crystal	symmetry	system	method	remark	result
Al3Nb	No. 139	Sb atom occupying an Al lattice site, lowest of the nonequivalent sites, elemental-reference or zero-vacancy-energy bounds for the rich limits, equilibrium with other compounds disregarded	PBEsol on r2SCAN geometries	not checked against measurements	solution energy (Nb-rich, Sb from bulk Sb) 0.47 eV; solution energy (Al-rich, Sb from bulk Sb) 1.04 eV
Ti3SiC2	P63/mmc	Fe on Ti's site, the lowest of the inequivalent sites	RPBE on r2SCAN geometries	not checked against measurements	solution energy (against bulk Fe and bulk Ti) 2.32 eV
TiSi2	No. 70	vanadium atom occupying a Si lattice site	optB86b-vdW on r2SCAN geometries	not checked against measurements	solution energy (against bulk V and bulk Si) 1.24 eV
an extra Na atom in amorphous Ru72B28	-	relaxed from the largest voids, mean over sites	PBEsol on r2SCAN geometries	not checked against measurements; a learned potential made the glass	solution energy (against bulk Na) 2.98 eV
vitreous GeSe2	-	one HF molecule, deepest energy well in a single cell, centered 3.02 Å from the closest atom of the undisturbed matrix, with a closest contact of 2.25 Å between H and Se	PBE0-D3(BJ) on r2SCAN+rVV10 geometries	not checked against measurements; a learned potential made the glass	solution energy (from the free gas, negative if bound) -0.37 eV
Nb	No. 229	interstitial Cl atom, lowest-energy site, Cl coordinated by 6 Nb, Cl from HCl with H2 released	r2SCAN+rVV10 on rescaled r2SCAN geometries	not checked against measurements	solution energy (without zero-point energy) 1.49 eV; solution energy (with zero-point energy from r2SCAN) 1.50 eV
interstitial Ni in amorphous La2O3	-	q = 0, average of the lowest-energy sites of the cells	PBEsol on r2SCAN geometries	not checked against measurements; a learned potential made the glass; charge or spin leaves the guest in some cells; the glass settled further in some cells	solution energy (against bulk Ni) 1.14 eV; solution energy (against a free Ni atom) -4.32 eV
Al	No. 225	substitutional Co	optB86b-vdW on r2SCAN geometries	not checked against measurements	solution energy (against bulk Co) -0.63 eV
Ni2Si	No. 62	Sb atom occupying a Ni lattice site, lowest of the nonequivalent sites, elemental-reference or zero-vacancy-energy bounds for the rich limits, equilibrium with other compounds disregarded	optB86b-vdW on r2SCAN geometries	not checked against measurements	solution energy (Ni-rich, Sb from bulk Sb) 4.18 eV; solution energy (Si-rich, Sb from bulk Sb) 3.38 eV
vitreous Sc2O3	-	one Kr atom, deepest energy well in a single cell, centered 1.01 Å from the closest atom of the undisturbed matrix, with a closest contact of 2.71 Å between Kr and Sc	r2SCAN on r2SCAN+rVV10 geometries	not checked against measurements; a learned potential made the glass; bonds of the glass change	solution energy (from the free gas, negative if bound) 3.37 eV
MoN	No. 62	Cd atom occupying a N lattice site, element-rich limits at μi = μi(pure element) or where a vacancy formation energy reaches zero, other compounds neglected	optB86b-vdW on r2SCAN geometries	not checked against measurements; the perfect host can distort, which makes this less sure	solution energy (Mo-rich, Cd from bulk Cd) 7.35 eV; solution energy (N-rich, Cd from bulk Cd) 8.43 eV
TiAlN2	I41/amd	P trapped at a vacancy of Al, P next to 3 N, one Ti atom moved from its own site to a site of Al, including the vacancy's formation, P taken from PH3 with release of H2, removed Al referred to the pure element	PBEsol on rescaled r2SCAN geometries	not checked against measurements	solution energy (without zero-point energy) 4.21 eV; solution energy (with zero-point energy from r2SCAN) 4.04 eV
CoSi	P213	S trapped at a vacancy of Co, S next to 3 Co and 5 Si, including the vacancy's formation, S taken from H2S with release of H2, removed Co referred to the pure element	RPBE on rescaled r2SCAN geometries	not checked against measurements	solution energy (without zero-point energy) 5.06 eV; solution energy (with zero-point energy from r2SCAN) 4.98 eV
Al3Ni2	No. 164	Rh atom occupying a Ni lattice site	optB86b-vdW on r2SCAN geometries	not checked against measurements	solution energy (against bulk Rh and bulk Ni) -0.43 eV
Al3Ti	No. 139	Cr atom occupying an Al lattice site, energetically preferred site among the inequivalent ones	optB86b-vdW on r2SCAN geometries	not checked against measurements	solution energy (against bulk Cr and bulk Al) 1.55 eV
AlTa2C	No. 194	Ge atom occupying a C lattice site	optB86b-vdW on r2SCAN geometries	not checked against measurements	solution energy (against bulk Ge and diamond) 4.89 eV